With r²SCAN+rVV10, we obtain for the 193Ir Mössbauer resonance in SnIrBa$_{2}$N in P4/mmm, tetragonal a chemical isomer shift of Ir relative to iridium metal of 1.81 mm/s.

Calculations on the 193Ir Mössbauer resonance in ZnIrNi$_{6}$ in P4/mmm, tetragonal with DFT-r2SCAN yield a chemical isomer shift of Ir relative to iridium metal of 0.88 mm/s.

Calculations on the 193Ir Mössbauer resonance in CrB-type IrTh with DFT-r2SCAN yield a chemical isomer shift of Ir relative to iridium metal of 2.64 mm/s.

With r²SCAN+rVV10, we obtain for the 193Ir Mössbauer resonance in IrRbH$_{2}$Cl$_{8}$ in P$\bar{1}$, triclinic a chemical isomer shift of Ir relative to iridium metal of -0.34 mm/s.

With DFT-r2SCAN, we obtain for the 193Ir Mössbauer spectrum of ScMgRhIr in F-43m a chemical isomer shift of Ir relative to iridium metal of 0.60 mm/s and a QS(Ir) of 0.00 mm/s.

Calculations on the 193Ir Mössbauer resonance in TlIrMgH$_{6}$ in P312, trigonal with DFT-r2SCAN yield a chemical isomer shift of Ir relative to iridium metal of 0.40 mm/s.

Calculations on the 193Ir Mössbauer resonance in IrGd$_{2}$O$_{6}$ in P2$_{1}$2$_{1}$2$_{1}$, orthorhombic with DFT-r2SCAN yield a chemical isomer shift of Ir relative to iridium metal of 0.88 mm/s.

With DFT-r2SCAN, we obtain for the 193Ir Mössbauer spectrum of LiIrSb in P4/nmm a chemical isomer shift of Ir relative to iridium metal of -0.83 mm/s.

With DFT-r2SCAN, we obtain for the 193Ir Mössbauer spectrum of AuSnIrS3 in Cmcm a chemical isomer shift of Ir relative to iridium metal of -0.76 mm/s.

With DFT-r2SCAN, we obtain for the 193Ir Mössbauer resonance in Al$_{3}$IrLa$_{2}$ in R$\bar{3}$m, rhombohedral a chemical isomer shift of Ir relative to iridium metal of 0.46 mm/s.

With DFT-r2SCAN, we obtain for the 193Ir Mössbauer resonance in Ag$_{5}$Ir$_{2}$La$_{4}$ in P2/m, monoclinic a chemical isomer shift of Ir relative to iridium metal of 2.26 mm/s.

Calculations on the 193Ir Mössbauer spectrum of Nb8Ir in I4/mmm with DFT-r2SCAN yield a chemical isomer shift of Ir relative to iridium metal of 1.42 mm/s.

Calculations on the 193Ir Mössbauer resonance in IrBiI$_{6}$ in C2, monoclinic with r²SCAN+rVV10 yield a chemical isomer shift of Ir relative to iridium metal of -1.83 mm/s.

Calculations on the 193Ir Mössbauer resonance in Ir$_{2}$MgSi in P4/mmm, tetragonal with DFT-r2SCAN yield a chemical isomer shift of Ir relative to iridium metal of -0.35 mm/s.

Calculations on the 193Ir Mössbauer spectrum of La2Ni3IrSb4 in P-4m2 with DFT-r2SCAN yield a chemical isomer shift of Ir relative to iridium metal of -0.74 mm/s.

Calculations on the 193Ir Mössbauer resonance in Ir$_{2}$YLaP$_{2}$O$_{2}$ in P4mm, tetragonal with DFT-r2SCAN yield a chemical isomer shift of Ir relative to iridium metal of -0.45 mm/s.

Calculations on the 193Ir Mössbauer resonance in Al$_{3}$IrRh$_{2}$Zr$_{3}$ in P$\bar{6}$2m, hexagonal with DFT-r2SCAN yield a chemical isomer shift of Ir relative to iridium metal of 1.51 mm/s.

Calculations on the 193Ir Mössbauer resonance in In$_{6}$Ir$_{4}$La in I$\bar{4}$2m, tetragonal with DFT-r2SCAN yield a chemical isomer shift of Ir relative to iridium metal of -0.41 mm/s.

With DFT-r2SCAN, we obtain for the 193Ir Mössbauer resonance in In$_{4}$IrSr in Pmma, orthorhombic a chemical isomer shift of Ir relative to iridium metal of -0.46 mm/s.

Calculations on the 193Ir Mössbauer spectrum of IrAu4Zn5 in P4/mmm with DFT-r2SCAN yield a chemical isomer shift of Ir relative to iridium metal of -1.19 mm/s.

With DFT-r2SCAN, we obtain for the 193Ir Mössbauer resonance in Ir$_{2}$Rb$_{3}$H$_{9}$ in P6$_{3}$/mmc, hexagonal a chemical isomer shift of Ir relative to iridium metal of 0.45 mm/s.

With DFT-r2SCAN, we obtain for the 193Ir Mössbauer resonance in InIr$_{2}$La$_{2}$ in C2/c, monoclinic a chemical isomer shift of Ir relative to iridium metal of 1.51 mm/s.

With DFT-r2SCAN, we obtain for the 193Ir Mössbauer spectrum of La3Ir2Zn3 in Cmcm a chemical isomer shift of Ir relative to iridium metal of 1.58 mm/s.

With DFT-r2SCAN, we obtain for the 193Ir Mössbauer resonance in Cu$_{2}$Ir in C2/m, monoclinic a chemical isomer shift of Ir relative to iridium metal of 0.45 mm/s.

Calculations on the 193Ir Mössbauer spectrum of LaRhIrAl5 in Imm2 with DFT-r2SCAN yield a chemical isomer shift of Ir relative to iridium metal of 1.23 mm/s.

Calculations on the 193Ir Mössbauer resonance in IrSnSe$_{3}$ in P2$_{1}$/m, monoclinic with r²SCAN+rVV10 yield a chemical isomer shift of Ir relative to iridium metal of -0.82 mm/s.

Calculations on the 193Ir Mössbauer spectrum of Ca2IrO4 in Pbca with DFT-r2SCAN yield a chemical isomer shift of Ir relative to iridium metal of -1.06 mm/s.

With DFT-r2SCAN, we obtain for the 193Ir Mössbauer resonance in Ir$_{2}$RhRuLa$_{8}$ in P2/m, monoclinic a chemical isomer shift of Ir relative to iridium metal of 3.66 mm/s.

Calculations on the 193Ir Mössbauer resonance in AuIr$_{2}$Si$_{4}$ in R$\bar{3}$m, rhombohedral with DFT-r2SCAN yield a chemical isomer shift of Ir relative to iridium metal of 1.09 mm/s.

Calculations on the 193Ir Mössbauer resonance in Ga$_{4}$Ir$_{2}$Sc in R$\bar{3}$m, rhombohedral with DFT-r2SCAN yield a chemical isomer shift of Ir relative to iridium metal of 0.41 mm/s.

Calculations on the 193Ir Mössbauer resonance in Ir$_{2}$La$_{3}$Ca in Ibam, orthorhombic with DFT-r2SCAN yield a chemical isomer shift of Ir relative to iridium metal of 3.06 mm/s.

With r²SCAN+rVV10, we obtain for the 193Ir Mössbauer resonance in IrNi$_{2}$Ba$_{2}$ in R$\bar{3}$m, rhombohedral a chemical isomer shift of Ir relative to iridium metal of 1.47 mm/s.